Formula; Space group; System; Functional; Result
MoTe2 (molybdenum ditelluride); -; freestanding sheet; RPBE; ionization potential 4.79 eV
La1 Lu1 O8 Ta2; C2; (100) plane strained biaxially by -3.6%, remaining dimensions unchanged; MACE-MPA-0 (machine-learned potential); "strain energy 38.85 meV per atom; avg. in-plane stress (+ = tension) -14.68 GPa"